Formula  System  Theory  Remark  Result
HCOOH* → HCOO* + H* on Mo(321) already carrying 3.6 × 10¹⁴ N(CH3)2/cm²  1.11 nm² cell  rev-vdW-DF2  not checked against measurements  ΔEr (each adsorbed species calculated separately) -1.44 eV
otherwise bare Si(001)-2×1 surface with rebonded SB-type steps  reaction PH2* → PH* + H* (decomposition of an adsorbed fragment; the group's H moves to a surface Si atom that is three or more bonds from its site, and its P atom bonds to a surface Si atom that is bonded to its site) at two neighbouring rebonded atoms at a step's foot (Si-PH2 and Si-H), 4.73 nm² cell  RPBE//r2SCAN+rVV10  not checked against measurements; a bare dimer is flat rather than buckled in some state; the steps were kept buckled, though a level form with spins is lower in some methods  reaction energy -0.20 eV
transfer of a 1,3-cyclohexadiene ligand from adsorbed RhO(chd) to the Rh(100) surface to leave adsorbed RhO  chd: 1,3-cyclohexadiene  optB88-vdW//rev-vdW-DF2  this method puts whole depositions too far uphill  ΔEr (each adsorbed species calculated separately) -0.04 eV
Si0.5Ge0.5(100)-(2×1):Cl (one Cl per dimer atom)  etch step (*Si)2GeCl2 → the surface without it + GeCl2(g) (GeCl2 leaving; once the site has reacted with 1 HCl), at the Ge that starts bonded to Cl at 2.17, Cl at 2.19, Si at 2.41 and Si at 2.43 Å, whose 2.43 Å bond breaks, whose 2.41 Å bond breaks, 1.22 nm² cell  RPBE//r2SCAN+rVV10  not checked against measurements; includes the strain of a crowded layer; one random arrangement of the alloy  E(adsorbed products) − E(reactants), before desorption 0.78 eV
α-cristobalite SiO2(101) with 4.9 single silanols per nm²  reaction O-TaCl3(OH)* + H2O → O-TaCl2(OH)2* + HCl (co-reactant's ligand exchange; following O-H* + TaCl5 → O-TaCl4* + HCl and then O-TaCl4* + H2O → O-TaCl3(OH)* + HCl; the grafted Ta is bonded to one O and one OH of the surface), 1.63 nm² cell  HSE06-D3(BJ)//r2SCAN+rVV10 with a ωB97M-V cluster correction  not checked against measurements  reaction energy from separated reactants to separated products 0.09 eV; energy change on going from infinitely separated reactants to surface-bound products, before any desorb -0.32 eV; energy cost of releasing the product molecule from the surface into the gas phase 0.41 eV
Al(CH3)2 + NiCl2 → Al(CH3)2Cl + NiCl reaction with all species adsorbed on Al-terminated NiAl(100)  -  r2SCAN+rVV10//rev-vdW-DF2  this method puts whole depositions too far uphill  ΔEr (each adsorbed species calculated separately) 0.15 eV
In2O3 with an amorphous structure  reaction In-O + CH3OH → In-OCH3 + H-O of one molecule with one In-O bond, at one 2.05 Å bond picked as typical, with the attacked In bonded to 6 O, and the leaving O to 3 In at angles of 102° and 130° to the bond  PBE0-D3(BJ) on r2SCAN+rVV10 geometries  the same calculation in r2SCAN+rVV10 missed its lab check on reaction energies; a learned potential made the glass; other bonds change too; the search is unsure in glasses with a metal; the molecule falls apart with no barrier; the attacked bond doesn't fully break; includes a lasting rearrangement of the glass  energy of reaction from the separated gas molecule and glass, negative when energetically favored 2.97 eV
reaction CuCl* + H* → Cu* + HCl* on Al/Cu-terminated η2-CuAl(001) (axes b < c < a)  -  rev-vdW-DF2  this method puts whole depositions too far uphill  ΔEr (each adsorbed species calculated separately) 1.87 eV
CHNC(CH3)NC* dissociation into CH3C(N)NC* and CH* on the Al/Ru-terminated RuAl(110) surface  -  optB88-vdW//rev-vdW-DF2  not checked against measurements  ΔEr (each adsorbed species calculated separately) -0.24 eV
hydroxylated wurtzite ZnO(10-10), with 3.0 terminal OH, 3.0 bridging OH and 3.0 H2O per nm²  reaction O-H* + SiH(NMe2)3 → O-SiH(NMe2)2* + HNMe2 (first ligand exchange), 1.34 nm² cell  RPBE//r2SCAN+rVV10  not checked against measurements; the by-product is still bonded  reaction energy excluding product desorption (separated reactants to adsorbed products) 1.56 eV; E_des (product) -1.33 eV
hydroxylated α-Al2O3(0001) slab carrying 15.3 bridging OH groups per square nanometre  reaction O-H* + InMe2(dmp) → O-InMe(dmp)* + CH4 (first ligand exchange; dmp = 3-dimethylaminopropyl), 1.37 nm² cell  r2SCAN+rVV10  not checked against measurements  reaction energy from separated reactants to separated products -1.28 eV; E_rxn at the preferred site among those considered (non-interacting reactants to non-interacting products) -1.41 eV; energy change on going from infinitely separated reactants to surface-bound products, before any desorb -1.54 eV; energy cost of releasing the product molecule from the surface into the gas phase 0.26 eV
a-Si:H supercell of composition H12Si108 (hydrogen atomic fraction 10%)  reaction Si-H + HCl → Si-Cl + H2 of one molecule with one Si-H bond, lowest found in a search over such bonds  r2SCAN on r2SCAN+rVV10 geometries  the same calculation in r2SCAN+rVV10 missed its lab check on reaction energies; a learned potential made the glass; some cells of the glass have a lower form  reaction energy E_rxn (w.r.t. the isolated molecule and bare glass, by-product outgassed, negative if downhill) -0.74 eV
GeO2 with an amorphous structure  reaction Ge-O + CH3OH → Ge-OCH3 + H-O of one molecule with one Ge-O bond, at one 1.77 Å bond picked for a low product, with the attacked Ge bonded to 4 O, and the leaving O to 2 Ge at an angle of 111° to the bond  r2SCAN+rVV10  this method missed its lab check on reaction energies; a learned potential made the glass; other bonds change too; the attacked bond doesn't fully break  energy of reaction from the separated gas molecule and glass, negative when energetically favored -0.91 eV
the reaction Ir(CH2CH)(C2H4)(acac)* → Ir(C2H4)(acac)* + CH2CH* on Ir(100)  acac: acetylacetonate  RPBE//rev-vdW-DF2  this method puts whole depositions too far uphill  ΔEr (each adsorbed species calculated separately) -0.39 eV
reaction Al(CH3)(Cp)* → Al(CH3)* + (Cp)* on Al-terminated Ni2Al3(10-11)  -  optB88-vdW//rev-vdW-DF2  this method puts whole depositions too far uphill  ΔEr (each adsorbed species calculated separately) -0.99 eV
borophosphosilicate glass with a 3:2:14 molar ratio of boron to phosphorus to silicon (model composition Si28B6P4O75)  reaction Si-O + HCl → Si-Cl + H-O of one molecule with one Si-O bond, at one 1.62 Å bond picked for a low transition state, with the attacked Si bonded to 4 O, and the leaving O to 2 Si at an angle of 137° to the bond  r2SCAN+rVV10  this method missed its lab check on reaction energies; the glass is a bond-switching model  energy of reaction from the separated gas molecule and glass, negative when energetically favored 0.51 eV
the reaction SiHCl3* → SiHCl2* + Cl* on Ni/Si-terminated NiSi(111) precovered with 1.9 (Cp) per nm²  1.54 nm² cell  rev-vdW-DF2  not checked against measurements  ΔEr (each adsorbed species calculated separately) -1.61 eV
the reaction NH3* + O* → NH2* + OH* on Si/Ti-terminated Ti5Si3(0001)  -  RPBE//rev-vdW-DF2  not checked against measurements; the program warned about an electronic state; an adsorbed atom has sunk below the surface  ΔEr (each adsorbed species calculated separately) 0.69 eV
HfF4(100)  ligand transfer F* + TiCl4 → Cl* + TiFCl3, which hands Cl to a top Hf atom (originally bonded to 6 F; already with 2 Cl in place of as many F), 1.52 nm² cell  HSE06-D3(BJ)//r2SCAN+rVV10  not checked against measurements; other bonds change too  reaction energy from the separated reactants to the separated products 0.63 eV; E(adsorbed products) − E(separated reactants) -0.48 eV; reaction energy of the product desorption step 1.10 eV
bare rutile SnO2(110)  etch step SF4(g) → F (on 1 Sn) + SF3 (on 1 O) (SF4 breaking its S-F bond), 1.29 nm² cell  RPBE//r2SCAN+rVV10  not checked against measurements; sensitive to the slab's thickness  ΔE_rxn from isolated reactants to product -0.91 eV
reaction Si3H8* → SiH3SiH2* + SiH3* on Si-terminated PtSi(011) (axes b < a < c) precovered with 6.3 Cl per nm²  1.58 nm² cell  RPBE//rev-vdW-DF2  not checked against measurements; the surface itself rearranges  ΔEr (each adsorbed species calculated separately) 1.19 eV
H2O* + F* → HF* + OH* over the Al/Cu-terminated (101) face of theta-CuAl2  -  r2SCAN+rVV10//rev-vdW-DF2  not checked against measurements  ΔEr (each adsorbed species calculated separately) 0.72 eV
ALD surface step HCl* + O* → OH* + Cl* on Ru(0001) with 9.8 nm⁻² of preadsorbed O  1.02 nm² cell  optB88-vdW//rev-vdW-DF2  not checked against measurements  ΔEr (each adsorbed species calculated separately) -0.65 eV
reaction Ta((CH3)3CN)(N(CH3)2)2(NH3)* → Ta((CH3)3CN)(N(CH3)2)2(NH2)* + H* on N-terminated ε-TaN(10-11)  -  rev-vdW-DF2  this method puts whole depositions too far uphill  ΔEr (each adsorbed species calculated separately) -1.48 eV